Computed values

EuSbO4 (P2/c); DFT (r2SCAN); mass density 7.09 g/cm3; decomposition energy ΔE_d (compound minus competing phases) 44 meV per atom; cohesion energy 4.97 eV per atom
NaTlZr2Se5 (P21/m), no spin; r2SCAN+rVV10; mass density 5.45 g/cm3; cohesion energy 4.56 eV per atom
Cs2P2S6 (Immm); HSEsol; magnetic moment per atom 0.00 μB per atom
Cu3TaS4 (I-42m); hybrid DFT (HSE06); calculated minimum direct energy gap 1.76 eV